DFT results

At the r2SCAN+rVV10 level, hexagonal MoTa2S4Se2 (P-6m2, #187) (-3% biaxial strain in the (0001) plane) shows a unit-cell parameter a of 3.221 Å, a cell length c of 19.47 Å, a D_calc of 7.060 g/cc, an average nearest-neighbour interatomic distance of 2.468 Å, a minimum first-shell distance around S of 2.444 Å and a maximum distance from S to its first-shell neighbors of 2.446 Å.
At the mBEEF level, tetragonal Zn2CoFeV8 (I4/mmm, #139) (remark: doubtful) shows a DOS within ~0.4 eV of EF of 0.929 states/eV per atom, a spin polarisation near the Fermi level of 11.62 % and a largest atomic spin magnetic moment of 1.655 μ_B.
At the GGA-PBEsol level, Cs4RbAgO2Se (P4/mmm) shows a mean atomic volume of 35 A^3/atom.
At the GLLB-SC level, orthorhombic Al3InPAs3 (Pmm2, #25) shows a calculated minimum direct band gap of 2.337 eV.
According to r2SCAN+D3(BJ), trigonal ZrP2O6F2 (P-3m1, #164) has a unit-cell parameter a of 5.460 Å, a D_calc of 3.241 g/cc and an average nearest-neighbour interatomic distance of 1.564 Å.
According to r²SCAN, monoclinic In2MgSe2Te2 (C2, #5) has a shear modulus (VRH average) of 14.59 GPa, a Hill Young's modulus EH of 37.24 GPa, a ν (Hill average) of 0.276, a longitudinal acoustic velocity (polycrystalline average) of 3.117 km s⁻¹ and an aggregate shear-wave velocity VS of 1.733 km s⁻¹.
According to r²SCAN, Zr3ZnP (Cmcm) (on the lattice of Zr3SiP) has a DOS within ~0.2 eV of EF of 0.919 states/eV per atom, a shear modulus (VRH average) of 32.44 GPa, a Hill Young's modulus EH of 89.32 GPa, a ν (Hill average) of 0.377, a longitudinal acoustic velocity (polycrystalline average) of 5.145 km s⁻¹ and an aggregate shear-wave velocity VS of 2.289 km s⁻¹.
At the TASK level, MgAlNO (Pmc21) shows a directionally averaged hole effective mass (harmonic mean) of 1.513 m₀.